Calculated properties

Calculations on Mn2SbCl [P3m1] with PBEsol (remark: doubtful: the cell's symmetry or starting geometry may have kept it from a lower structure) yield a mass per unit volume of 4.390 g/cm3, an average nearest-neighbor distance ⟨dNN⟩ of 2.599 Å, a unit-cell edge length a of 4.591 Å, a c-axis lattice parameter of 5.533 Å and a Sb-site bond length averaged over the 4 nearest neighbours of 2.692 Å.
Calculations on rock-salt YSe with PBE yield a mass per unit volume of 5.803 g/cm3, an average nearest-neighbor distance ⟨dNN⟩ of 2.885 Å, a unit-cell edge length a of 5.771 Å and a Se-site bond length averaged over the 6 nearest neighbours of 2.885 Å. In the lab, it shows a = 5.71 Å (rock-salt).
With r2SCAN, we obtain for VSiC2 [P3m1, #156] a mass per unit volume of 3.941 g/cm3, an average nearest-neighbor distance ⟨dNN⟩ of 1.900 Å, a unit-cell edge length a of 3.110 Å, a c-axis lattice parameter of 10.37 Å and a V-site bond length averaged over the 4 nearest neighbours of 1.942 Å.
With PBEsol, we obtain for YPd3B [Pm-3m, #221] a mass per unit volume of 9.008 g/cm3, an average nearest-neighbor distance ⟨dNN⟩ of 2.306 Å, a unit-cell edge length a of 4.259 Å and a Pd-site bond length averaged over the 2 nearest neighbours of 2.129 Å.
With PBEsol, we obtain for B3 MgS a mass per unit volume of 2.075 g/cm3, an average nearest-neighbor distance ⟨dNN⟩ of 2.447 Å, a unit-cell edge length a of 5.651 Å and a Mg-site bond length averaged over the 4 nearest neighbours of 2.447 Å. Experiment gives it a = 5.62 Å (zincblende). Experiment gives MgS (cubic, Fm-3m) a density of 2.68 g/cm³ (theoretical density).
Calculations on SnTi3O8 [Cmmm, #65] with PBEsol yield a mass per unit volume of 4.990 g/cm3, an average nearest-neighbor distance ⟨dNN⟩ of 1.959 Å, a unit-cell edge length a of 6.562 Å, a b lattice parameter of 6.567 Å, a c-axis lattice parameter of 6.029 Å and a Sn-site bond length averaged over the 6 nearest neighbours of 2.059 Å.
Calculations on BaCaHf2O6 [P4/mmm, #123] with PBE yield a mass per unit volume of 7.316 g/cm3, an average nearest-neighbor distance ⟨dNN⟩ of 2.245 Å, a unit-cell edge length a of 5.874 Å, a c-axis lattice parameter of 4.147 Å and a Ba-site bond length averaged over the 12 nearest neighbours of 2.953 Å.
With PBEsol, we obtain for Co2AgCu3 [Pm, #6] a mass per unit volume of 9.624 g/cm3, an average nearest-neighbor distance ⟨dNN⟩ of 2.499 Å, a unit-cell edge length a of 4.383 Å, a b lattice parameter of 2.579 Å, a c-axis lattice parameter of 6.356 Å and a ∠(a, c) of the conventional cell of 91.22 deg.
With PBE, we obtain for LaRhO3 [R-3c, #167] a mass per unit volume of 7.624 g/cm3, an average nearest-neighbor distance ⟨dNN⟩ of 2.124 Å, a unit-cell edge length a of 5.795 Å, a c-axis lattice parameter of 13.02 Å and a Rh-site bond length averaged over the 6 nearest neighbours of 2.067 Å. Experiment gives LaRhO3 (perovskite, Pnma) a density of 7.866 g/cm³ (from unit-cell volume).
Calculations on CsRbW4N12 [F-43m, #216] with PBEsol yield a mass per unit volume of 6.210 g/cm3, an average nearest-neighbor distance ⟨dNN⟩ of 2.126 Å, a unit-cell edge length a of 10.63 Å and a N-site bond length averaged over the 2 nearest neighbours of 1.967 Å.
With PBE, we obtain for BaSr2Sn3O9 [Cmmm, #65] a mass per unit volume of 6.367 g/cm3, an average nearest-neighbor distance ⟨dNN⟩ of 2.225 Å, a unit-cell edge length a of 5.849 Å, a b lattice parameter of 17.53 Å, a c-axis lattice parameter of 4.133 Å and a Sn-site bond length averaged over the 6 nearest neighbours of 2.067 Å.
Calculations on Hf3SnS8 [P2/m, #10] with PBE+D3(BJ) yield a mass per unit volume of 5.738 g/cm3, an average nearest-neighbor distance ⟨dNN⟩ of 2.546 Å, a unit-cell edge length a of 6.299 Å, a b lattice parameter of 3.618 Å, a c-axis lattice parameter of 11.57 Å and a ∠(a, c) of the conventional cell of 90.65 deg.
Calculations on In2Sb2SeTe5 [Cm, #8] with PBE+D3(BJ) yield a mass per unit volume of 6.573 g/cm3, an average nearest-neighbor distance ⟨dNN⟩ of 2.851 Å, a unit-cell edge length a of 15.56 Å, a b lattice parameter of 4.137 Å, a c-axis lattice parameter of 9.445 Å and a ∠(a, c) of the conventional cell of 98.56 deg.
Calculations on AgNbO3 [R3c, #161] with r2SCAN yield a mass per unit volume of 6.733 g/cm3, an average nearest-neighbor distance ⟨dNN⟩ of 2.000 Å, a unit-cell edge length a of 5.536 Å, a c-axis lattice parameter of 13.87 Å and a shortest Ag–X distance (X any atom) of 2.420 Å. In the lab, AgNbO3 (phase not stated) shows a density of 6.8 g/cm³ (theoretical (X-ray) density).
Calculations on CsCaBr3 [P63/mmc, #194] with PBE yield a mass per unit volume of 3.424 g/cm3, an average nearest-neighbor distance ⟨dNN⟩ of 3.122 Å, a unit-cell edge length a of 7.987 Å, a c-axis lattice parameter of 7.244 Å and a Ca-site bond length averaged over the 6 nearest neighbours of 2.904 Å. Experimentally, CsCaBr3 (Pm-3m) has a density of 3.72 g/cm³ (Eu2+-doped).
Calculations on BaSrPb2O6 [P4mm, #99] with r2SCAN yield a mass per unit volume of 7.833 g/cm3, an average nearest-neighbor distance ⟨dNN⟩ of 2.277 Å, a unit-cell edge length a of 4.267 Å, a c-axis lattice parameter of 8.564 Å and a Pb-site bond length averaged over the 6 nearest neighbours of 2.138 Å.
With PBEsol, we obtain for CaS3 [Pmm2] a mass per unit volume of 2.718 g/cm3, an average nearest-neighbor distance ⟨dNN⟩ of 2.463 Å, a unit-cell edge length a of 4.218 Å, a b lattice parameter of 5.092 Å, a c-axis lattice parameter of 3.876 Å and a Ca-site bond length averaged over the 6 nearest neighbours of 2.843 Å.
Calculations on ordered Mg0.5Zn0.5Te [R3m, #160] with PBEsol yield a mass per unit volume of 4.698 g/cm3, an average nearest-neighbor distance ⟨dNN⟩ of 2.666 Å, a unit-cell edge length a of 4.399 Å, a c-axis lattice parameter of 21.82 Å and a Mg-site bond length averaged over the 4 nearest neighbours of 2.754 Å.
Calculations on SrO [P4/nmm, #129] with r2SCAN+D3(BJ) yield a mass per unit volume of 5.289 g/cm3, an average nearest-neighbor distance ⟨dNN⟩ of 2.449 Å, a unit-cell edge length a of 4.407 Å, a c-axis lattice parameter of 3.350 Å and a Sr-site bond length averaged over the 4 nearest neighbours of 2.449 Å. When SrO (rock-salt, Fm-3m) is measured, the density is 5.1 g/cm³.
With r2SCAN, we obtain for ordered Zr0.75Hf0.25O2 [Pmmm, #47] a mass per unit volume of 7.361 g/cm3, an average nearest-neighbor distance ⟨dNN⟩ of 2.191 Å, a unit-cell edge length a of 3.590 Å, a b lattice parameter of 5.077 Å, a c-axis lattice parameter of 7.180 Å and a Hf-site bond length averaged over the 8 nearest neighbours of 2.186 Å.
Calculations on Cs4MgAs2Cl12 [R-3m, #166] with PBEsol yield a mass per unit volume of 3.434 g/cm3, an average nearest-neighbor distance ⟨dNN⟩ of 2.649 Å, a unit-cell edge length a of 7.303 Å, a c-axis lattice parameter of 35.53 Å and a Mg-site bond length averaged over the 6 nearest neighbours of 2.501 Å.
With r2SCAN+rVV10, we obtain for NbWSSe3 [P3m1] a mass per unit volume of 7.264 g/cm3, an average nearest-neighbor distance ⟨dNN⟩ of 2.525 Å, a unit-cell edge length a of 3.349 Å, a c-axis lattice parameter of 25.68 Å and a W-site bond length averaged over the 6 nearest neighbours of 2.519 Å.
Calculations on In6P3As2Sb [P3m1] with PBE yield a mass per unit volume of 5.021 g/cm3, an average nearest-neighbor distance ⟨dNN⟩ of 2.628 Å, a unit-cell edge length a of 4.333 Å, a c-axis lattice parameter of 21.43 Å and an In-site bond length averaged over the 4 nearest neighbours of 2.664 Å.
With PBE, we obtain for Cu2NCl [P42, #77] a mass per unit volume of 4.345 g/cm3, an average nearest-neighbor distance ⟨dNN⟩ of 1.907 Å, a unit-cell edge length a of 7.112 Å, a c-axis lattice parameter of 5.336 Å and a mean first-shell distance at the Cu site of 1.822 Å.